Calculated properties

According to DFT-r2SCAN, Sb diffusing interstitially in hafnon (hafnium silicate) (path: the lowest for long-range travel along one line, charge +3) (remark: a rival form or path lies close; it may have changed its form; not checked against measurements) has a migration barrier at +2% biaxial strain in the (001) plane of 1.831 eV.